Relaxed structures from a DFT study of interstitial H near the interface of HfSiO4 on Si(001)

They can include metastable forms and reference structures, such as a clean host or a free molecule. Learned potentials proposed many of the starting structures, and made any amorphous part.

A periodic cell (H5Hf19O88Si123, charge +1), relaxed in r2SCAN:
235
Lattice="10.8885 0 0 0 10.8885 0 -1.2979 0.0441 32.6726" pbc="T T T"
O 9.3 1.403 0.037
O 1.337 4.03 0.017
O 3.785 6.828 0.135
Si 0.327 5.281 0.425
Si 10.449 0.338 0.591
Si 8.2 2.499 0.602
Si 4.922 5.72 0.554
Si 2.696 7.94 0.647
Si 2.37 2.949 0.732
Si 7.544 8.683 0.711
Si 5.942 10.468 0.651
Si 9.424 4.201 1.687
Si 3.958 9.623 1.729
Si 6.564 6.874 1.817
Si 9.322 9.623 1.912
Si 1.11 1.444 1.969
Si 6.691 1.357 1.988
Si 3.904 4.156 1.993
Si 1.216 6.787 2.012
Si 8.004 5.502 3.095
Si 2.562 0.045 3.163
Si 5.213 8.224 3.225
Si 10.681 8.207 3.22
Si 5.278 2.747 3.256
Si 10.664 2.861 3.256
Si 8.04 0.057 3.388
Si 2.567 5.488 3.402
Si 6.665 4.152 4.544
Si 3.873 1.397 4.588
Si 9.298 6.846 4.559
Si 1.194 9.577 4.551
Si 6.588 9.561 4.624
Si 9.369 1.48 4.665
Si 1.143 4.134 4.672
Si 3.911 6.901 4.673
Si -0.151 0.065 5.942
Si 5.295 5.499 5.944
Si 5.22 0.043 5.966
Si 2.51 2.742 5.976
Si 7.967 2.807 5.981
Si 10.649 5.51 5.968
Si 2.509 8.243 5.983
Si 7.946 8.186 5.959
Si 6.587 1.423 7.301
Si 3.891 4.138 7.282
Si 1.129 6.871 7.31
Si 9.33 9.583 7.27
Si 1.165 1.394 7.364
Si 9.312 4.153 7.359
Si 6.607 6.841 7.362
Si 3.863 9.59 7.358
Si 7.948 0.038 8.634
Si 2.505 5.495 8.633
Si 2.507 0.043 8.736
Si -0.222 2.765 8.699
Si 5.23 2.781 8.658
Si 7.95 5.486 8.736
Si -0.23 8.226 8.661
Si 5.218 8.205 8.704
Si 3.89 1.433 10.038
Si 9.266 1.393 10.029
Si 1.163 4.145 10.022
Si 3.825 6.838 10.045
Si 6.602 9.579 10.035
Si 6.557 4.117 10.069
Si 9.31 6.882 10.051
Si 1.115 9.55 10.058
Si -0.279 0.017 11.378
Si 5.238 0.059 11.386
Si 7.888 2.716 11.419
Si 2.539 2.802 11.382
Si -0.206 5.511 11.372
Si 5.18 5.486 11.413
Si 2.462 8.182 11.43
Si 7.931 8.211 11.424
Si 1.141 1.397 12.618
Si 9.282 4.138 12.655
Si 3.869 9.578 12.711
Si 3.861 4.138 12.831
Si 1.103 6.827 12.83
Si 6.528 6.854 12.765
Si 9.264 9.574 12.81
Si 6.527 1.372 12.855
Si -0.205 2.764 13.913
Si 2.468 0.056 13.993
Si 7.881 5.418 14.037
Si 5.186 8.26 14.142
Si 5.171 2.751 14.241
Si 2.488 5.484 14.204
Si -0.298 8.186 14.177
Si 7.875 10.873 14.221
Si 9.349 1.461 15.29
Si 1.062 4.044 15.408
Si 9.104 6.833 15.445
Si 1.174 9.591 15.399
Si 3.676 1.387 15.511
Si 3.868 6.879 15.549
Si 6.616 4.089 15.557
Si 6.525 9.513 15.694
Si -0.106 0.213 16.619
Si -0.503 5.285 16.584
Si 5.631 5.875 16.709
Si 8.351 2.967 16.767
Si 2.727 8.521 16.819
Si 4.882 10.788 16.839
Si 2.019 2.465 16.884
Si 7.311 7.555 16.873
O 9.362 4.185 17.258
O 0.903 1.296 17.435
O 3.83 9.633 17.55
H 9.997 10.326 17.609
O 0.321 6.141 17.693
O 5.306 0.826 18.133
O 8.144 2.022 18.058
H 5.269 5.521 18.104
O 2.031 8.203 18.278
O 2.367 3.021 18.367
O 7.569 7.548 18.501
Hf 0.518 7.168 19.303
O 3.063 0.634 19.61
Si 4.693 0.993 19.612
O -0.439 0.445 19.814
O 9.825 8.544 19.768
Hf 8.72 1.715 19.915
Hf 1.413 2.082 19.89
Hf 3.116 9.402 19.853
O 9.719 5.878 19.984
O -0.24 3.229 20.093
O 4.084 7.727 20.095
O 7.404 0.37 20.293
O 4.988 2.432 20.261
O 4.224 5.036 20.252
Hf 8.161 7.284 20.349
O 1.18 9.238 20.308
O 8.197 3.629 20.396
O 1.856 6.28 20.366
Si -0.327 9.841 20.478
O 5.096 10.514 20.471
Si 9.598 4.367 20.66
Si 3.437 6.373 20.742
Si 4.104 3.605 20.997
O 2.568 3.147 21.058
O 7.507 8.97 21.28
Si 6.519 10.334 21.417
O 6.928 6.231 21.663
O 1.249 0.942 21.837
O -0.744 9.899 22.042
O 9.185 1.666 22.116
O 3.065 9.746 22.052
O 9.807 4.674 22.245
O 3.569 6.573 22.325
O 9.189 7.33 22.362
O 4.749 3.876 22.501
O 6.781 0.523 22.647
O 5.639 9.205 22.61
Si 2.524 0.285 22.664
O 3.678 1.351 22.919
Si 7.859 1.642 23.113
Si 9.541 5.966 23.186
Hf 7.246 7.976 23.195
Hf -0.334 0.417 23.255
Hf 6.41 5.045 23.29
Hf 4.032 8.193 23.34
O 7.106 3.042 23.382
O 5.641 6.945 23.931
O 8.14 5.825 24.036
O 1.967 7.947 24.001
O 1.679 10.88 24.036
O -0.033 6.053 24.099
Hf 4.513 2.63 24.171
O 8.733 0.972 24.359
O 7.715 9.06 24.741
Si 1.191 6.768 24.841
O -0.414 10.018 24.91
O 5.487 1.125 25.005
O 5.55 4.331 25.16
O 3.84 9.239 25.207
O 2.323 5.681 25.257
O 3.014 3.15 25.369
Hf 1.501 9.399 25.576
Hf 8.712 10.316 25.785
O 0.661 7.667 26.076
Si 2.509 4.42 26.247
Si 5.74 0.998 26.557
Si 4.292 9.2 26.759
O 7.305 0.712 26.932
O 9.789 1.17 26.956
O 1.091 4.216 27.032
O 1.173 10.661 27.081
Hf 5.593 4.3 27.16
O 5.354 8.072 27.202
O 4.901 10.656 27.228
O 5.412 2.401 27.256
O 3.603 4.75 27.447
O 2.821 8.834 27.368
O 8.743 9.42 27.59
O 7.489 4.656 27.741
Si 0.199 0.743 27.804
H 2.329 8.779 28.241
O 1.167 1.925 28.431
Hf 8.427 1.113 28.607
Si 5.537 7.86 28.832
O 9.413 3.062 28.858
Hf 0.556 4.009 28.851
Si 8.55 4.502 28.946
O -1.027 5.487 28.998
O 7.143 7.762 29.074
Si 8.234 8.966 29.06
O -0.641 0.271 29.163
O 4.729 6.553 29.243
O 3.821 1.207 29.269
O 1.099 8.568 29.44
O 5.209 3.929 29.48
O 4.942 9.169 29.561
O 7.489 10.378 29.571
Si 2.352 1.675 29.656
O 6.814 1.898 29.692
O 1.499 5.649 29.664
Hf 5.365 0.149 29.941
Hf 3.55 5.09 29.872
O 2.287 3.293 29.965
O 9.467 8.542 30.004
Hf 0.016 7.038 30.23
O 7.692 4.364 30.318
Si 6.417 3.353 30.396
O 1.678 0.581 30.61
Hf 0.324 10.007 30.644
O 4.784 0.148 31.748
O 3.973 5.157 31.745
O -1.032 6.141 31.7
O 6.069 3.069 31.935
O 0.635 8.361 31.904
H 6.62 8.444 31.963
O -0.975 10.707 31.964
H 1.816 2.295 32.334

A periodic cell (H5Hf19O88Si123, charge -1), relaxed in r2SCAN:
235
Lattice="10.8885 0 0 0 10.8885 0 -1.2979 0.0441 32.6726" pbc="T T T"
O 9.286 1.421 0.077
O 1.304 4.045 0.06
O 3.75 6.837 0.126
Si 0.279 5.266 0.519
Si 4.888 5.733 0.583
Si 10.415 0.373 0.7
Si 8.175 2.506 0.654
Si 2.667 7.945 0.666
Si 7.523 8.703 0.748
Si 5.919 10.484 0.676
Si 2.343 2.965 0.782
Si 3.93 9.636 1.744
Si 9.386 4.201 1.757
Si 6.537 6.886 1.842
Si 6.666 1.363 2.028
Si 1.095 1.471 2.042
Si 3.881 4.176 2.032
Si 9.29 9.636 1.972
Si 1.193 6.802 2.051
Si 7.975 5.525 3.134
Si 2.554 0.053 3.197
Si 5.186 8.234 3.246
Si 5.259 2.763 3.284
Si 10.643 2.88 3.318
Si 10.662 8.224 3.26
Si 8.015 0.077 3.434
Si 2.55 5.506 3.436
Si 3.865 1.408 4.621
Si 6.648 4.165 4.579
Si 9.283 6.86 4.596
Si 1.184 9.589 4.588
Si 9.351 1.492 4.716
Si 1.131 4.156 4.718
Si 3.897 6.915 4.711
Si 6.564 9.57 4.654
Si -0.159 0.077 5.967
Si 5.208 0.06 5.989
Si 2.506 2.753 5.995
Si 7.955 2.825 6.01
Si 5.283 5.514 5.965
Si 10.635 5.533 5.996
Si 7.935 8.198 5.979
Si 2.501 8.257 6.01
Si 6.582 1.434 7.325
Si 3.888 4.147 7.302
Si 1.123 6.884 7.335
Si 9.324 9.593 7.29
Si 1.163 1.406 7.384
Si 9.307 4.168 7.383
Si 6.603 6.851 7.382
Si 3.859 9.604 7.38
Si 7.95 0.051 8.64
Si 2.506 5.505 8.637
Si 2.509 0.06 8.742
Si -0.221 2.779 8.701
Si 5.231 2.794 8.666
Si 7.951 5.504 8.743
Si -0.233 8.241 8.669
Si 5.218 8.218 8.707
Si 3.897 1.446 10.045
Si 9.272 1.405 10.03
Si 1.168 4.154 10.029
Si 3.83 6.848 10.046
Si 6.608 9.588 10.042
Si 6.566 4.13 10.074
Si 9.315 6.897 10.059
Si 1.122 9.561 10.061
Si -0.268 0.032 11.363
Si 5.246 0.072 11.377
Si 7.9 2.729 11.406
Si 2.55 2.813 11.374
Si -0.197 5.524 11.36
Si 5.192 5.504 11.402
Si 2.473 8.193 11.417
Si 7.942 8.225 11.42
Si 1.158 1.401 12.607
Si 9.298 4.147 12.642
Si 3.879 9.589 12.701
Si 6.543 1.385 12.842
Si 3.88 4.149 12.817
Si 1.12 6.838 12.817
Si 6.544 6.866 12.758
Si 9.285 9.589 12.799
Si -0.177 2.778 13.872
Si 2.479 0.059 13.97
Si 7.901 5.425 14.002
Si 5.21 8.28 14.105
Si 5.192 2.762 14.217
Si 2.512 5.498 14.174
Si -0.272 8.204 14.153
Si 7.9 10.893 14.194
Si 9.382 1.484 15.255
Si 1.095 4.045 15.372
Si 9.132 6.839 15.4
Si 1.199 9.6 15.4
Si 3.69 1.392 15.478
Si 6.648 4.096 15.53
Si 3.902 6.897 15.506
Si 6.555 9.521 15.655
Si -0.469 5.292 16.523
Si -0.082 0.239 16.589
Si 8.39 2.989 16.723
Si 5.664 5.893 16.659
Si 2.05 2.473 16.845
Si 7.346 7.563 16.802
Si 2.783 8.527 16.779
Si 4.918 10.802 16.789
O 9.399 4.205 17.232
O 0.929 1.315 17.431
O 3.88 9.643 17.542
O 0.374 6.149 17.632
H 10.003 10.373 17.584
O 8.193 2.046 18.027
O 5.343 0.855 18.082
H 5.292 5.553 18.058
O 2.418 3.018 18.339
O 2.149 8.16 18.27
O 7.627 7.57 18.439
Hf 0.596 7.156 19.239
O 3.117 0.636 19.597
Si 4.747 1 19.564
O 9.93 8.54 19.716
O -0.355 0.44 19.803
Hf 1.472 2.06 19.836
Hf 3.199 9.396 19.802
Hf 8.794 1.715 19.86
O 9.785 5.863 19.914
O -0.185 3.209 20.034
O 7.474 0.371 20.23
O 5.041 2.431 20.235
O 4.248 5.044 20.268
Hf 8.251 7.285 20.257
O 4.094 7.725 20.261
O 1.274 9.251 20.284
O 8.264 3.617 20.378
O 1.866 6.244 20.366
O 5.167 10.507 20.396
Si -0.238 9.832 20.455
Si 9.669 4.36 20.601
Si 3.423 6.338 20.821
O 2.618 3.12 21.034
Si 4.148 3.593 20.977
O 7.645 8.979 21.195
Si 6.601 10.313 21.339
O 7.053 6.192 21.569
O 1.291 0.94 21.875
O -0.657 9.877 22.023
O 9.242 1.637 22.088
O 3.136 9.776 22.055
O 9.919 4.668 22.179
O 9.286 7.33 22.289
O 3.508 6.481 22.412
O 4.813 3.867 22.476
O 5.76 9.165 22.454
O 6.832 0.509 22.581
Si 2.567 0.283 22.698
O 3.698 1.375 22.953
Si 7.9 1.629 23.065
Si 9.656 5.971 23.106
Hf 7.353 7.971 23.109
Hf -0.298 0.414 23.236
Hf 6.527 5.039 23.193
Hf 4.135 8.209 23.232
O 7.186 3.046 23.321
O 5.767 6.893 23.779
O 8.264 5.808 23.966
O 0.122 6.096 23.96
O 2.134 8.014 24.131
O 1.739 10.862 24.087
Hf 4.53 2.683 24.162
O 8.742 0.981 24.339
O 7.791 9.049 24.677
Si 1.267 6.802 24.831
O -0.425 10.085 24.924
O 5.555 1.213 24.979
O 4.482 9.185 24.95
O 5.609 4.337 25.147
O 2.341 5.692 25.31
O 3.033 3.169 25.395
Hf 1.461 9.403 25.642
Hf 8.695 10.334 25.766
O 0.584 7.653 26.024
Si 2.514 4.426 26.279
Si 5.757 1.02 26.532
Si 4.442 9.166 26.546
O 7.328 0.768 26.914
O 9.774 1.176 27.002
O 2.93 8.934 26.973
O 1.096 4.209 27.068
Hf 5.586 4.302 27.129
O 5.405 8.04 27.226
O 4.987 10.63 27.156
O 5.401 2.403 27.272
O 0.986 10.435 27.302
O 3.608 4.753 27.477
O 8.699 9.418 27.587
O 7.468 4.66 27.757
Si 0.129 0.693 27.886
O 1.138 1.879 28.429
Hf 8.371 1.136 28.621
H 1.623 8.629 28.664
Si 5.508 7.87 28.849
O 9.388 3.077 28.881
Hf 0.527 3.988 28.871
Si 8.509 4.503 28.973
O -1.072 5.495 29.04
O 7.121 7.769 29.14
Si 8.206 8.974 29.061
O -0.73 0.302 29.262
O 3.773 1.179 29.265
O 4.689 6.574 29.294
O 5.173 3.93 29.524
O 1.146 8.527 29.503
O 4.921 9.176 29.587
O 7.465 10.385 29.579
Si 2.312 1.65 29.661
O 6.781 1.909 29.721
O 1.43 5.635 29.724
Hf 3.532 5.096 29.898
Hf 5.328 0.143 29.952
O 2.244 3.273 29.961
O 9.48 8.556 29.989
O 7.656 4.37 30.343
Hf -0.087 6.96 30.329
Si 6.38 3.357 30.438
O 1.62 0.568 30.626
Hf 0.227 10.042 30.741
O 4.758 0.163 31.763
O 3.929 5.151 31.77
O -1.111 6.114 31.761
O 0.579 8.341 31.898
O 6.052 3.078 31.976
H 6.612 8.474 31.999
O -0.98 10.733 32.066
H 1.769 2.316 32.362

A periodic cell (H5Hf19O88Si123, charge -1), relaxed in r2SCAN:
235
Lattice="10.8885 0 0 0 10.8885 0 -1.2979 0.0441 32.6726" pbc="T T T"
O 9.27 1.426 0.108
O 1.21 3.999 0.061
O 3.64 6.799 0.086
Si 0.198 5.214 0.549
Si 4.864 5.754 0.482
Si 5.671 10.255 0.527
Si 8.118 2.478 0.641
Si 10.365 0.359 0.718
Si 2.607 7.917 0.723
Si 7.455 8.646 0.669
Si 2.268 2.916 0.75
Si 6.51 1.245 1.812
Si 9.31 4.155 1.784
Si 6.473 6.865 1.831
Si 3.858 4.142 1.921
Si 3.86 9.533 1.874
Si 9.212 9.583 1.912
Si 1.052 1.433 2.059
Si 1.115 6.757 2.061
Si 7.903 5.492 3.129
Si 2.483 0.012 3.235
Si 5.203 2.689 3.177
Si 10.577 8.191 3.244
Si 7.883 0.033 3.316
Si 10.587 2.842 3.324
Si 5.136 8.145 3.303
Si 2.523 5.448 3.383
Si 6.572 4.094 4.529
Si 3.821 1.388 4.599
Si 9.238 1.431 4.648
Si 9.213 6.827 4.591
Si 1.099 9.545 4.589
Si 6.513 9.537 4.643
Si 1.096 4.123 4.696
Si 3.83 6.831 4.725
Si 10.631 0.044 5.938
Si 5.157 0.035 5.972
Si 2.461 2.721 5.984
Si 7.889 2.781 5.977
Si 5.226 5.439 5.959
Si 10.591 5.506 5.972
Si 2.437 8.21 5.996
Si 7.883 8.173 5.977
Si 1.093 1.373 7.349
Si 6.528 1.403 7.318
Si 3.832 4.103 7.313
Si 9.254 4.132 7.348
Si 1.066 6.851 7.335
Si 9.265 9.562 7.295
Si 6.545 6.809 7.36
Si 3.801 9.573 7.356
Si 7.898 0.029 8.64
Si 2.457 5.48 8.636
Si 2.449 0.034 8.718
Si -0.272 2.755 8.683
Si 5.183 2.758 8.673
Si 7.908 5.474 8.723
Si -0.281 8.216 8.672
Si 5.165 8.188 8.688
Si 3.837 1.413 10.04
Si 9.226 1.387 10.025
Si 1.117 4.131 10.022
Si 3.782 6.828 10.042
Si 6.555 9.561 10.033
Si 6.524 4.108 10.068
Si 9.264 6.869 10.054
Si 1.077 9.543 10.059
Si -0.307 0.024 11.364
Si 5.199 0.051 11.375
Si 7.863 2.715 11.408
Si 2.503 2.797 11.372
Si -0.241 5.505 11.361
Si 5.155 5.491 11.396
Si 2.434 8.181 11.418
Si 7.897 8.208 11.415
Si 1.113 1.396 12.618
Si 9.258 4.133 12.652
Si 3.84 9.575 12.709
Si 6.503 1.369 12.84
Si 3.841 4.139 12.813
Si 1.08 6.826 12.816
Si 6.505 6.852 12.76
Si 9.242 9.58 12.795
Si -0.219 2.774 13.899
Si 2.451 0.062 13.975
Si 7.867 5.422 14.014
Si 5.181 8.27 14.116
Si 5.165 2.761 14.217
Si 2.482 5.497 14.177
Si -0.309 8.2 14.151
Si 7.864 10.885 14.203
Si 9.336 1.477 15.284
Si 1.064 4.056 15.386
Si 9.095 6.844 15.412
Si 1.163 9.604 15.391
Si 3.669 1.398 15.483
Si 6.618 4.096 15.544
Si 3.87 6.896 15.522
Si 6.529 9.51 15.672
Si -0.494 5.313 16.543
Si -0.104 0.238 16.601
Si 5.636 5.893 16.678
Si 2.028 2.48 16.849
Si 8.362 3 16.759
Si 2.748 8.546 16.776
Si 4.903 10.815 16.798
Si 7.325 7.559 16.85
O 9.376 4.219 17.24
O 0.915 1.319 17.417
O 3.847 9.666 17.538
H 10.006 10.372 17.616
O 0.32 6.181 17.665
O 5.353 0.847 18.097
O 8.182 2.098 18.092
H 5.259 5.536 18.07
O 2.4 3.034 18.337
O 2.095 8.21 18.261
O 7.626 7.561 18.485
Hf 0.577 7.192 19.267
O 3.142 0.674 19.61
Si 4.774 1.031 19.585
O -0.339 0.495 19.824
O 9.906 8.59 19.759
Hf 3.187 9.435 19.787
Hf 8.819 1.778 19.921
Hf 1.497 2.119 19.882
O 9.798 5.92 20.004
O -0.139 3.287 20.123
O 4.136 7.765 20.123
O 5.078 2.474 20.228
O 7.507 0.427 20.296
O 4.305 5.079 20.257
O 1.914 6.286 20.326
Hf 8.236 7.325 20.325
O 1.269 9.282 20.288
O 8.307 3.681 20.474
Si -0.236 9.882 20.472
O 5.194 10.567 20.454
Si 9.71 4.423 20.713
Si 3.482 6.398 20.738
O 2.669 3.177 21.049
Si 4.203 3.638 20.988
O 7.583 9.016 21.255
Si 6.612 10.395 21.411
O 7.026 6.26 21.652
O 1.362 0.985 21.865
O 3.154 9.791 22.039
O -0.629 9.933 22.042
O 9.314 1.701 22.113
O 9.974 4.768 22.291
O 3.581 6.591 22.327
O 9.272 7.392 22.36
O 4.862 3.908 22.49
O 6.899 0.58 22.647
O 5.722 9.269 22.595
Si 2.65 0.331 22.672
O 3.817 1.389 22.908
Si 7.99 1.692 23.114
Si 9.639 6.06 23.22
Hf 7.322 8.029 23.168
Hf -0.199 0.444 23.262
Hf 6.517 5.083 23.29
Hf 4.098 8.235 23.282
O 7.265 3.112 23.378
O 5.712 6.99 23.879
O 8.225 5.89 24.042
O 2.038 8.025 24.014
O 1.844 0.055 24.075
Hf 4.587 2.695 24.18
O 0.001 6.22 24.219
O 8.878 1.019 24.348
O 7.836 9.138 24.667
Si 1.314 6.853 24.891
O -0.235 10.06 24.928
O 5.646 1.279 25.015
O 5.605 4.409 25.176
O 2.409 5.696 25.226
O 3.948 9.221 25.167
O 3.023 3.148 25.325
Hf 1.723 9.485 25.655
Hf 8.858 10.343 25.764
Si 2.523 4.414 26.206
O 0.966 7.731 26.214
Si 5.895 1.092 26.575
Si 4.516 9.256 26.69
O 7.438 0.688 26.916
O -1.045 1.179 26.96
O 1.069 4.28 26.951
O 5.647 8.145 27.042
O 5.063 10.716 27.106
Hf 5.679 4.422 27.199
O 1.204 10.605 27.232
O 5.594 2.495 27.285
O 9.031 9.209 27.396
O 3.576 4.651 27.452
O 3.173 9.109 27.562
O 7.602 4.692 27.736
Si 0.215 0.766 27.828
O 1.157 2.003 28.392
Si 5.84 7.674 28.609
Hf 8.408 1.089 28.672
O 5.169 6.197 28.709
H 1.709 8.679 28.716
Hf 0.587 4.082 28.789
O 9.553 3.172 28.887
O 7.438 7.664 28.94
Si 8.514 8.891 28.881
Si 8.606 4.548 28.99
O 3.655 0.985 29.095
O -0.973 5.569 29.088
O -0.573 0.309 29.204
O 7.871 10.249 29.472
Si 2.334 1.723 29.578
O 5.217 3.808 29.55
O 5.053 8.704 29.561
O 7.128 2.053 29.737
Hf 3.677 5.067 29.738
O 1.557 5.711 29.691
O 1.719 8.801 29.686
Hf 3.55 9.95 29.715
O -1.04 8.499 29.81
O 2.372 3.327 29.912
O 7.693 4.507 30.332
Si 6.51 3.363 30.432
O 1.663 0.584 30.539
Hf 0.035 6.891 30.487
Hf 0.183 10.093 30.763
O 3.994 5.378 31.608
O 3.911 10.284 31.605
O -1.123 6.112 31.797
O 0.568 8.396 31.936
O 6.096 3.135 31.961
H 6.561 8.309 31.956
O -1.008 10.784 32.058
H 1.628 2.259 32.295

A periodic cell (H5Hf19O88Si123, charge +1), relaxed in HSE06:
235
Lattice="10.8885 0 0 0 10.8885 0 -1.2979 0.0441 32.6726" pbc="T T T"
O 9.276 1.418 0.101
O 1.274 4.043 0.087
O 3.738 6.842 0.158
Si 0.256 5.271 0.514
Si 8.162 2.506 0.645
Si 4.869 5.726 0.569
Si 10.4 0.361 0.698
Si 2.646 7.95 0.652
Si 7.502 8.698 0.748
Si 5.902 10.481 0.664
Si 2.32 2.961 0.776
Si 3.916 9.633 1.739
Si 9.369 4.2 1.753
Si 6.518 6.881 1.834
Si 6.65 1.361 2.017
Si 1.079 1.465 2.036
Si 3.864 4.169 2.021
Si 1.175 6.808 2.042
Si 9.267 9.629 1.97
Si 7.955 5.52 3.128
Si 2.536 0.049 3.192
Si 5.171 8.234 3.236
Si 5.243 2.759 3.278
Si 10.625 2.876 3.31
Si 10.645 8.221 3.258
Si 7.993 0.073 3.427
Si 2.531 5.503 3.425
Si 3.846 1.405 4.609
Si 6.63 4.16 4.568
Si 9.263 6.855 4.585
Si 1.167 9.586 4.578
Si 6.546 9.566 4.642
Si 9.333 1.486 4.699
Si 1.114 4.152 4.702
Si 3.881 6.913 4.691
Si -0.176 0.073 5.962
Si 5.191 0.052 5.984
Si 2.485 2.753 5.991
Si 7.937 2.82 6.003
Si 5.266 5.51 5.959
Si 10.619 5.524 5.99
Si 7.914 8.197 5.974
Si 2.484 8.252 6.002
Si 6.564 1.428 7.313
Si 3.869 4.145 7.291
Si 1.107 6.879 7.323
Si 9.306 9.589 7.279
Si 1.144 1.403 7.375
Si 9.289 4.161 7.374
Si 6.584 6.848 7.373
Si 3.841 9.598 7.371
Si 7.931 0.046 8.638
Si 2.487 5.501 8.637
Si 2.488 0.054 8.742
Si -0.239 2.774 8.704
Si 5.212 2.79 8.662
Si 7.931 5.496 8.742
Si -0.249 8.236 8.665
Si 5.201 8.215 8.709
Si 3.877 1.441 10.036
Si 9.253 1.398 10.026
Si 1.152 4.149 10.023
Si 3.812 6.844 10.041
Si 9.298 6.889 10.049
Si 6.591 9.584 10.036
Si 6.545 4.123 10.068
Si 1.102 9.556 10.056
Si -0.287 0.027 11.369
Si 5.229 0.068 11.377
Si 7.88 2.722 11.41
Si 2.534 2.809 11.379
Si -0.214 5.518 11.362
Si 5.171 5.494 11.403
Si 2.454 8.189 11.421
Si 7.926 8.219 11.418
Si 1.139 1.398 12.607
Si 9.28 4.14 12.637
Si 6.526 6.857 12.748
Si 3.865 9.583 12.695
Si 6.522 1.38 12.84
Si 3.861 4.144 12.82
Si 1.103 6.829 12.814
Si 9.265 9.581 12.795
Si -0.199 2.773 13.891
Si 2.468 0.056 13.98
Si 7.879 5.417 14.012
Si 5.193 8.268 14.115
Si 5.175 2.76 14.226
Si 2.493 5.491 14.187
Si -0.29 8.193 14.15
Si 7.875 10.883 14.194
Si 9.352 1.469 15.255
Si 1.075 4.045 15.386
Si 9.112 6.835 15.398
Si 1.183 9.581 15.385
Si 3.682 1.391 15.484
Si 6.628 4.092 15.54
Si 3.883 6.889 15.516
Si 6.536 9.518 15.657
Si -0.486 5.302 16.543
Si -0.105 0.213 16.574
Si 8.375 2.978 16.743
Si 5.648 5.891 16.673
Si 7.335 7.562 16.823
Si 2.762 8.528 16.803
Si 4.9 10.796 16.805
Si 2.024 2.455 16.859
O 9.376 4.206 17.212
O 0.914 1.285 17.366
O 3.866 9.638 17.514
O 0.346 6.173 17.629
H 9.995 10.349 17.578
O 8.199 2.034 18.033
O 5.327 0.839 18.09
H 5.276 5.548 18.069
O 2.374 2.988 18.346
O 2.113 8.185 18.273
O 7.629 7.558 18.437
Hf 0.586 7.153 19.264
O 3.111 0.631 19.602
Si 4.74 0.991 19.579
O 9.917 8.534 19.724
O -0.366 0.423 19.806
Hf 8.786 1.7 19.886
Hf 1.478 2.067 19.908
O 9.787 5.854 19.924
Hf 3.185 9.398 19.871
O -0.185 3.202 20.059
O 7.454 0.368 20.243
O 5.033 2.429 20.228
O 4.098 7.716 20.198
O 4.264 5.04 20.264
O 1.886 6.24 20.345
Hf 8.242 7.275 20.279
O 1.253 9.22 20.309
O 8.27 3.61 20.372
O 5.155 10.506 20.414
Si -0.253 9.821 20.471
Si 9.667 4.354 20.617
Si 3.44 6.342 20.8
Si 4.165 3.598 20.985
O 2.631 3.137 21.056
O 7.629 8.97 21.201
Si 6.593 10.307 21.358
O 7.057 6.188 21.581
O 1.292 0.932 21.876
O -0.667 9.878 22.033
O 9.233 1.626 22.087
O 3.127 9.767 22.063
O 9.908 4.666 22.191
O 9.28 7.324 22.278
O 3.525 6.511 22.383
O 4.825 3.859 22.48
O 5.752 9.159 22.467
O 6.831 0.503 22.595
Si 2.558 0.273 22.712
O 3.681 1.366 22.958
Si 7.898 1.623 23.072
Si 9.655 5.976 23.109
Hf 7.355 7.963 23.122
Hf 6.537 5.024 23.209
Hf -0.308 0.408 23.251
O 7.202 3.044 23.325
Hf 4.152 8.197 23.277
O 5.77 6.883 23.788
O 0.125 6.112 23.946
O 8.265 5.826 23.971
O 1.72 10.853 24.087
Hf 4.498 2.68 24.169
O 2.147 8.01 24.16
O 8.748 0.977 24.337
O 7.798 9.04 24.68
Si 1.264 6.799 24.836
O -0.437 10.089 24.932
O 5.51 1.214 24.995
O 4.505 9.182 24.984
O 5.599 4.322 25.138
O 2.328 5.682 25.311
O 3.018 3.168 25.408
Hf 1.436 9.398 25.656
Hf 8.68 10.331 25.772
O 0.577 7.643 26.027
Si 2.498 4.423 26.285
Si 5.739 1.023 26.541
Si 4.432 9.177 26.574
O 7.312 0.768 26.9
O 9.747 1.171 27.01
O 2.913 8.979 26.979
O 1.084 4.205 27.07
Hf 5.572 4.301 27.117
O 4.986 10.635 27.192
O 5.399 2.406 27.282
O 5.366 8.037 27.262
O 0.925 10.401 27.328
O 3.596 4.754 27.481
O 8.667 9.426 27.597
O 7.442 4.671 27.756
Si 0.096 0.683 27.893
O 1.111 1.867 28.423
Hf 8.34 1.137 28.614
H 1.57 8.627 28.673
O 9.358 3.08 28.868
Hf 0.496 3.978 28.86
Si 5.475 7.869 28.879
Si 8.482 4.502 28.965
O -1.099 5.491 29.044
Si 8.171 8.979 29.065
O 7.089 7.776 29.163
O -0.766 0.314 29.273
O 3.736 1.175 29.28
O 4.656 6.577 29.326
O 5.15 3.932 29.534
O 1.117 8.511 29.52
O 4.891 9.17 29.62
O 7.431 10.39 29.578
Si 2.275 1.644 29.659
O 6.752 1.905 29.729
O 1.394 5.624 29.727
Hf 5.294 0.14 29.943
Hf 3.503 5.089 29.886
O 2.202 3.265 29.957
O 9.453 8.559 29.986
O 7.636 4.364 30.337
Hf -0.122 6.949 30.311
Si 6.36 3.356 30.432
O 1.58 0.567 30.628
Hf 0.193 10.038 30.726
O 4.738 0.16 31.768
O 3.892 5.142 31.771
O -1.131 6.118 31.769
O 0.562 8.34 31.898
O 6.048 3.083 31.979
H 6.604 8.455 32.011
O -0.997 10.712 32.083
H 1.733 2.312 32.353
